Au$_{4}$Zn [R$\bar{3}$m], (10$\bar{1}$1) surface plane, d$_{slab}$ = 7.5 Å by HISS => WF 4.78 eV
Pt4Si [P4/nmm], (100) surface, 5.9 Å film by r2SCAN+D3(BJ) => WF 5.35 eV
ScAl$_{2}$Si$_{2}$ [P$\bar{3}$m1], (0001) surface plane, d$_{slab}$ = 12.3 Å by HSE => WF 4.11 eV
Y$_{3}$RhPd$_{2}$InSn$_{2}$ [Amm2], (110) surface plane, d$_{slab}$ = 3.6 Å by GGA-PBEsol => WF 3.32 eV
Pd$_{7}$Ni$_{5}$ [C2/m], (100) surface plane, d$_{slab}$ = 10.9 Å by GGA-PBEsol => WF 5.10 eV
Y8InSe4 [I4/m], (101) surface, 7.5 Å film by r²SCAN => WF 2.95 eV
PtBiSb [P2$_{1}$3], (001) surface plane, d$_{slab}$ = 13.2 Å by r2SCAN+SOC => WF 4.47 eV
Zr$_{8}$N$_{2}$O$_{3}$ [C2/m], (110) surface plane, d$_{slab}$ = 16.4 Å by r²SCAN => WF 3.13 eV
Ti$_{3}$VC$_{2}$N$_{2}$ [C2/m], (010) surface plane, d$_{slab}$ = 7.5 Å by LDA => WF 3.67 eV
MnGaSn [I4/mmm], (001) surface plane, d$_{slab}$ = 12.2 Å by PBEsol+SOC => WF 4.70 eV
ScHf$_{3}$Pt$_{2}$, (110)-cut slab, approximately 8 Å thick, indexed in the ordered unit cell, with Y on the outermost Sc sites by rev-vdW-DF2 => WF 3.28 eV
Ni$_{2}$CuAl$_{4}$ [R$\bar{3}$m], (11$\bar{2}$0) surface plane, d$_{slab}$ = 10.1 Å by HSE => WF 4.69 eV
Pt$_{4}$PdZn$_{5}$ [P4/mmm], (110) surface plane, d$_{slab}$ = 8.0 Å by LDA => WF 5.02 eV
MgPd$_{5}$Ag$_{4}$ [P4/mmm], (101) surface plane, d$_{slab}$ = 6.2 Å by HISS => WF 4.36 eV
Y$_{5}$Sc$_{4}$Rh$_{4}$ [I4/m], (101) surface plane, d$_{slab}$ = 11.8 Å by r2SCAN+rVV10+SOC => WF 3.15 eV
Y$_{6}$PSe$_{3}$S$_{2}$ [C2/m], (010) surface plane, d$_{slab}$ = 17.7 Å by r²SCAN => WF 2.47 eV
MnP-type platinum monogermanide, (110) surface plane, d$_{slab}$ = 9.4 Å by GGA-PBEsol => WF 4.76 eV
Co$_{4}$PdNi [P$\bar{6}$m2], (11$\bar{2}$0) surface plane, d$_{slab}$ = 3.8 Å by HSE => WF 4.42 eV
Ti$_{2}$RuAl$_{3}$ [P6$_{3}$/mmc], (10$\bar{1}$0) surface plane, d$_{slab}$ = 8.8 Å by HSE => WF 3.94 eV
Mo$_{2}$CoNi$_{2}$Si$_{4}$ [P$\bar{3}$m1], (10$\bar{1}$0) surface plane, d$_{slab}$ = 9.8 Å by SG4 => WF 4.49 eV
BaZn$_{2}$Sb$_{2}$ [P4/nmm], (100) surface plane, d$_{slab}$ = 12.6 Å by HSE => WF 3.66 eV
WRhPtNi [I-4m2], (100) surface, 9.5 Å film by r²SCAN => WF 5.08 eV
CrMnSb$_{2}$O$_{8}$ [Cmmm], (100) surface plane, d$_{slab}$ = 9.6 Å by HSE12s (remark: not the ground state) => WF 5.97 eV
Nb$_{3}$In [P4/mmm], (110) surface plane, d$_{slab}$ = 12.0 Å by optB86b-vdW => WF 4.77 eV
Ag$_{2}$V$_{3}$S$_{6}$Te [P$\bar{6}$2m], (10$\bar{1}$0) surface plane, d$_{slab}$ = 4.7 Å by SG4 => WF 4.84 eV
CaZnGa$_{3}$ [I4mm], (100) surface plane, d$_{slab}$ = 8.3 Å by r2SCAN+SOC => WF 4.02 eV
Ti$_{6}$CN$_{2}$ [P4$_{2}$/mnm], (001) surface plane, d$_{slab}$ = 13.7 Å by GGA-PBEsol => WF 3.12 eV
NiCuAl$_{3}$ [R3m], (11$\bar{2}$0) surface plane, d$_{slab}$ = 5.5 Å by GGA-PBEsol => WF 4.38 eV
Heusler MnRu$_{2}$Ga [Fm$\bar{3}$m], (110) surface plane, d$_{slab}$ = 4.2 Å by GGA-PBEsol (remark: not the ground state) => WF 4.68 eV
CaPb [P4/mmm], (110) surface plane, d$_{slab}$ = 10.1 Å by r2SCAN+SOC => WF 2.81 eV
LiTaRuSi [F$\bar{4}$3m], (110) surface plane, d$_{slab}$ = 6.4 Å by vdW-DF-cx => WF 3.41 eV
BaY2O2 [I4/mmm], (100) surface, 7.9 Å film by HSE => WF 2.26 eV